Computed values

| crystal | symmetry | case | theory | energy relative to the R3 ordering with 50% unlike pairs [meV per atom] |
|---|---|---|---|---|
| In3AlO6 | R-3 | R3 atomic arrangement with 12% mixed pairs | PBEsol | 22.35 |